First-principles data

| Crystal | Case | Theory | Remark | 0 K thermochemical threshold energy [eV] |
|---|---|---|---|---|
| the gas-phase dissociative electron attachment e⁻ + MoClBr4 → MoClBr3⁻ + Br | - | ωB97M-V//ωB97X-D3(BJ) | not checked against measurements; unsure, as CCSD(T) disagrees | -2.06 |
| gas-phase negative ion formation via e⁻ + TiH2F → TiH2 + F⁻ | - | ωB97M-V//ωB97X-D3(BJ) | not checked against measurements; an electronic state is unsure | 2.92 |
| the gas-phase ion-pair formation e⁻ + Ir(O2CH)2 → Ir(O2CH)⁺ + O2CH⁻ + e⁻ | - | ωB97M-V//ωB97X-D3(BJ) | not checked against measurements | 9.59 |
| gas-phase dissociative electron attachment e⁻ + AlMe2(iBu) → AlMe(iBu) + CH3⁻ | - | B2GP-PLYP-D3(BJ)//ωB97X-D3(BJ) | not checked against measurements | 3.50 |
| dissociative electron ionisation of isolated RuF(CO)4 (products: RuF(CO)3, CO⁺, 2 e⁻) | - | ωB97M-V//ωB97X-D3(BJ) | not checked against measurements | 15.04 |
| gas-phase ion-pair formation e⁻ + Ru(CO)3(py) → Ru(CO)3⁻ + pyridine⁺ + e⁻ | py: pyridine | B2GP-PLYP-D3(BJ)//ωB97X-D3(BJ) | not checked against measurements | 8.97 |
| gas-phase dissociative ionization e⁻ + SeHMe → SeH⁺ + CH3 + 2 e⁻ | - | r2SCAN-D4//ωB97X-D3(BJ) | not checked against measurements | 12.30 |
| the gas-phase dissociative electron attachment e⁻ + Fe(CO)4(SMe2) → Fe(CO)4⁻ + Me2S | - | PBE0-D3(BJ)//ωB97X-D3(BJ) | not checked against measurements; the double hybrid and the other functionals disagree | -1.00 |
| the gas-phase ion-pair formation e⁻ + Me2SO2 → CH3SO2CH2⁺ (rearranged) + H⁻ + e⁻ | parent molecule: dimethyl sulfone | B2GP-PLYP-D3(BJ)//ωB97X-D3(BJ) | not checked against measurements | 11.33 |
| the gas-phase dissociative ionization e⁻ + Ni(PF3)3 → Ni(PF3)2 + PF3⁺ + 2 e⁻ | - | r2SCAN-D4//ωB97X-D3(BJ) | not checked against measurements | 12.79 |
| dissociative ionization of gas-phase RuF2Cl2 by electron impact to give RuFCl2⁺ + F + 2e⁻ | - | PBE0-D3(BJ)//ωB97X-D3(BJ) | not checked against measurements; a ground state's spin is unsure | 12.91 |
| gas-phase dissociative ionization e⁻ + SbH2(vinyl) → SbH(vinyl) + H⁺ + 2 e⁻ | - | ωB97M-V//ωB97X-D3(BJ) | not checked against measurements | 16.16 |
| gas-phase dissociative electron attachment e⁻ + W(O)Me2 → WMe2 + O⁻ | - | ωB97M-V//ωB97X-D3(BJ) | not checked against measurements; a ground state's spin is unsure | 6.15 |
| gas-phase dissociative electron attachment e⁻ + GaH(NMe2) → GaH + NMe2⁻ | - | PBE0-D3(BJ)//ωB97X-D3(BJ) | not checked against measurements | 1.23 |
| gas-phase dissociative electron attachment e⁻ + SiCpH3 → SiCpH2 + H⁻ | - | ωB97M-V//ωB97X-D3(BJ) | not checked against measurements | 3.16 |
| the gas-phase dissociative electron attachment e⁻ + 1,2,4,5-C6H2F4 → C6HF4 (SMILES Fc1[c]c(F)c(F)cc1F) + H⁻ | parent molecule: 1,2,4,5-tetrafluorobenzene | r2SCAN-D4//ωB97X-D3(BJ) | not checked against measurements | 4.13 |
| dissociative ionization of gas-phase Mg(SiH3)Cl by electron impact to give Mg(SiH3)⁺ + Cl + 2e⁻ | - | B2GP-PLYP-D3(BJ)//ωB97X-D3(BJ) | not checked against measurements | 11.21 |
| electron-impact ion-pair formation from gas-phase CF2I2 giving CF2I⁺ and I⁻ | - | ωB97M-V//ωB97X-D3(BJ) | not checked against measurements | 7.06 |
| gas-phase ion-pair formation e⁻ + SiH2(OMe)2 → SiH(OMe)2⁺ + H⁻ + e⁻ | - | CCSD(T)//ωB97X-D3(BJ) | not checked against measurements | 9.65 |
| dissociative electron attachment to gas-phase WO(NH2) producing WO⁻ and NH2 | - | r2SCAN-D4//ωB97X-D3(BJ) | not checked against measurements | 3.09 |
| gas-phase dissociative ionization e⁻ + Ti(C5Me5)(OMe)3 → Ti(OMe)3 + C5Me5⁺ + 2 e⁻ | - | ωB97M-V//ωB97X-D3(BJ) | not checked against measurements | 9.69 |
| gas-phase dissociative electron attachment e⁻ + MeNHNH2 → CH3NHNH + H⁻ | parent molecule: methylhydrazine | B2GP-PLYP-D3(BJ)//ωB97X-D3(BJ) | not checked against measurements | 2.80 |
| dissociative electron capture by gaseous SiH2=NH to yield SiH2N and H⁻ | parent molecule: silanimine | PBE0-D3(BJ)//ωB97X-D3(BJ) | not checked against measurements | 3.92 |
| gas-phase dissociative electron attachment e⁻ + Mo(NtBu)Cl → MoCl + NtBu⁻ | - | r2SCAN-D4//ωB97X-D3(BJ) | not checked against measurements | 4.27 |
| electron-impact ion-pair formation from gas-phase GeFI2 giving GeI2⁺ and F⁻ | - | CCSD(T)//ωB97X-D3(BJ) | not checked against measurements | 9.03 |
| the gas-phase dissociative electron attachment e⁻ + 1-C6H12 → CH2CHCH2CH2CH2⁻ + CH3 | parent molecule: 1-hexene | PBE0-D3(BJ)//ωB97X-D3(BJ) | not checked against measurements | 3.70 |
| gas-phase dissociative electron attachment e⁻ + EtCHO → CH3CHCHO + H⁻ | parent molecule: propanal | r2SCAN-D4//ωB97X-D3(BJ) | not checked against measurements | 2.85 |
| gas-phase dissociative ionization e⁻ + ZnEt(NiPr2) → ZnEt⁺ + NiPr2 + 2 e⁻ | - | ωB97M-V//ωB97X-D3(BJ) | not checked against measurements | 10.04 |
| the gas-phase dissociative electron attachment e⁻ + IrCl(PF3) → Ir(PF3)⁻ + Cl | - | CCSD(T)//ωB97X-D3(BJ) | not checked against measurements; includes a large, rough spin-orbit shift; a ground state's spin is unsure | 1.80 |
| gas-phase ionizing electron–RuO2H2 collision yielding H + RuO2H⁺ + 2e with the ion in a rearranged structure | - | ωB97M-V//ωB97X-D3(BJ) | not checked against measurements; unsure, as CCSD(T) disagrees | 11.62 |
| the gas-phase ion-pair formation e⁻ + n-C6H14 → nBu⁺ (rearranged) + C2H5⁻ + e⁻ | parent molecule: hexane | CCSD(T)//ωB97X-D3(BJ) | not checked against measurements | 11.09 |
| the gas-phase dissociative electron attachment e⁻ + BHFCl → BHCl + F⁻ | - | ωB97M-V//ωB97X-D3(BJ) | not checked against measurements | 3.94 |